Simulation summary

At the rev-vdW-DF2 level, gamma-CuBr in F-43m shows a relative energy of a competing P4/nmm phase (this structure = 0) of 0.008 eV atom⁻¹.